Computed values

fcc La [Fm-3m], (001) surface, 10.3 Å film by DFT (PBEsol) → density of states N(E) averaged over approximately EF ± 0.2 eV 1.878 states/eV per atom